Simulation summary

Compound  System  Method  Remark  Core-level Y 3d5/2 binding-energy shift (relative to the substrate's own line) [eV]  Initial-state part of the Y 3d5/2 shift (relative to the substrate's own line) [eV]  Final-state (screening) part of the Y 3d5/2 shift (relative to the substrate's own line) [eV]
surface-fluorinated bixbyite Y2O3(111) (3.1 F_br/nm²)  surface Y atom (bonded to 5 O, and to 2 O of the adsorbate; 1.4 Å below the adsorbate-free surface's top heavy atom) beside reacted acetylacetone (enol) (split into C5H7O2 (on Y) and H (on O)), coverage 0.52 per nm²  r²SCAN ΔSCF on r²SCAN+rVV10 geometries  its lab check passed, but had no case like this; other products may be lower; less sure for a transition metal in a compound  0.50  0.44  0.06